Formula  Symmetry  System  Method  Remark  Result
amorphous In-Ga-Zn oxide (In:Ga:Zn = 10:1:1)  -  In atom (with a share of the trapped electrons; neighbours O at 2.16, 2.19, 2.22, 2.25 and 2.43 Å; nearest metal In at 3.01 Å; 2.09 Å from the defect) at an O vacancy (charge 0; the missing O was bonded to 3 In; nearest metals In at 1.4 Å, In at 2.1 Å, In at 2.2 Å, In at 3.2 Å and In at 3.6 Å)  LAK on r²SCAN geometries  such values missed their lab check, which had only other elements; a learned potential made the glass  ¹¹⁵In nuclear quadrupole coupling constant (C_Q) 149 MHz; asymmetry parameter η of the electric field gradient tensor 0.83
β-Si3N4(0001) with 6.0 OH and 6.0 NH per nm², carrying the product of O-H* + Ru(EtCp)2 → O-Ru(EtCp)* + EtCpH  -  H2 adsorbed, 1.50 nm² slab cell, gas phase at 10 Pa  transition-state theory on ωB97M-V//r²SCAN+rVV10  not checked against measurements; includes a rearrangement of the surface; the slab has a lower form  log10 of the fractional coverage of physisorbed or chemisorbed intact molecules in equilibrium with the gas at 250 °C, not counting reactions -6.9
F_O substitution in the TiN(001)/amorphous HfO₂/TiN(001) sandwich  -  N = 8.6×10¹³ cm⁻², 2.0 Å from the electrode's outermost plane at interface 1, site with 2 Hf and 1 Ti bonds  LAK  one site in one model; only its sign was checked against measurements  change in the barrier to electrons at the gate electrode (positive when the effective work function goes up) -0.15 eV
AlSb  F4̄3m, No. 216  carbon at an interstitial site  r²SCAN+rVV10 with HSE06 band edges  a lower state may be missing; a charge may not be stable  zero-phonon energy for hole capture at a centre of charge -1 1.08 eV
amorphous In-Ga-Zn oxide (In:Ga:Zn = 4:2:3)  -  O atom (bonded to 2 In, 1 Ga and 1 Zn; 2.42 Å from the defect) at an O vacancy holding two H (charge +2; as one H on metal and a hydroxyl; the missing O was bonded to 3 In and 1 Zn; nearest metals In at 2.0 Å, Zn at 2.1 Å, In at 2.3 Å, In at 2.7 Å and Ga at 3.1 Å)  HSE06 on r²SCAN geometries  such values missed their lab check; a learned potential made the glass  electric quadrupole coupling constant C_Q of the O-17 nucleus -2.48 MHz
TS2 for Si–O bond cleavage in Si(OSiH₃)₂(OH)-OSiH₃ (SiO₂ cluster model) by aqueous HF₂⁻  -  3 further explicit waters, etchant at 1 mol/L, associative path; at this point: H transfer  B3LYP-D4/C-PCM  -  length of the Si–O bond to the leaving group 1.853 Å; imaginary frequency magnitude 121 cm-1
surface step cyclo[CH(SiCl₃)CHCHCHCH]* → (Cp)* + SiCl₃* on the Si-terminated C54-TiSi₂(111) surface  -  -  harmonic transition-state theory on RPBE//rev-vdW-DF2  a lower path, on which other bonds change too, may exist  log10 of the reactive uptake coefficient per gas-surface collision at T = 300 °C -22.9
the Σ9 (114)[1-10] symmetric tilt grain boundary in fcc Cu  -  -  RPBE  the same calculation in r2SCAN missed its lab check; a lower structure may exist; may depend on the cell's size  grain-boundary energy, γ_GB 0.540 J m-2
gas-phase reaction ZnMe(NEtMe) → ZnHMe + MeN=CHMe  -  -  CCSD(T)//PBE0-D3(BJ)  not checked against measurements  enthalpy of reaction at 298 K 98.0 kJ mol⁻¹
IrF₅* → IrF₄* + F* on Ir(211)  -  -  rev-vdW-DF2  -  d(Ir–F) at the transition state for the bond being cleaved 2.46 Å; ν_imag of the transition state (magnitude, slab frozen) 172 cm-1; net Bader charge of the adsorbate at the transition state -1.37 e; change in forward activation energy on including zero-point energy -0.04 eV
RuAl  Pm3̄m, No. 221  oxygen at an interstitial site  LAK + defect scattering theory  not checked against measurements  specific residual resistivity (dilute limit) 4.67 μΩ cm per at.%
amorphous indium-zinc oxide (2:1 In:Zn)  -  O vacancy (charge +1; the missing O was bonded to 1 In and 2 Zn; nearest metals Zn at 1.8 Å, In at 2.1 Å, Zn at 2.5 Å, In at 3.5 Å and In at 3.5 Å)  HSE06 on r²SCAN geometries  not checked against measurements; a learned potential made the glass; this form is never the stable one in HSE06  overall ESR hyperfine broadening from In, Ga and H nuclei (standard deviation σ) 262.7 mT; RMS field spread σ_B of the whole In, Ga and H EPR hyperfine pattern about its center of gravity (largest single-nucleus contribution excluded) 5.6 mT; fractional spin participation ratio in a supercell of approximately 170 atoms 0.041
clean TiN (100) facet  -  reaction [C4H9O3P]H* + Mo(NtBu)2(NMe2)2 → [C4H9O3P]Mo(NtBu)2(NMe2)* + HNMe2 (Mo(NtBu)2(NMe2)2 = bis(tert-butylimido)bis(dimethylamido)molybdenum) at a full inhibitor layer of butylphosphonic acid (bound by BuPO3H2 → PC4H10O3* + ½ H2; 5.6 per nm²), slab cell with a surface area of 1.78 nm²  optB88-vdW//r²SCAN+rVV10  not checked against measurements; from a constrained structure, not a true saddle; its electronic state is in doubt  surface reaction barrier starting from the adsorbed state 9.46 eV
m-ZrO₂ (P21/c)  -  epitaxial constraint: polar phase (111), biaxial strain 0%, orientation chosen by lowest energy for this phase  HSE06 on r²SCAN+rVV10 geometries  not checked against measurements; the monoclinic phase is strongly distorted  ΔE_HOMO relative to the polar Pca2_1 film, aligned at the anions -0.24 eV; conduction-band offset relative to the polar Pca21 film (anion-aligned) 0.15 eV
wz-AlN:Zn,Si with 8.33% Zn and 8.33% Si as percentages of all cation sites  -  (0001) thin film under 0% biaxial strain, one quasirandom Al₄₀Zn₄Si₄N₄₈ supercell, monodomain state  r2SCAN meta-GGA  not checked against measurements  e33 1.34 C/m2; e31 -0.55 C/m2; e15 -0.30 C/m2; piezoelectric modulus e31,f of a laterally clamped film -0.92 C/m2
ZrO₂, tetragonal, S.G. P42/nmc, cation sites 3.12% La and 3.12% Ta  -  0 GPa, Zr₃₀LaTaO₆₄ quasirandom supercell, single configuration  r²SCAN+rVV10  -  average Bader charge per La atom 2.15 e; average Bader charge per Zr atom 2.70 e; average Bader charge per Ta atom 2.99 e; average Bader charge per O atom -1.34 e